DFT results

When AlCuNa2P2 in Ibam, no. 72 is calculated with DD-RSH-CAM with spin-orbit coupling, the theoretical band gap E_g is 2.23 eV.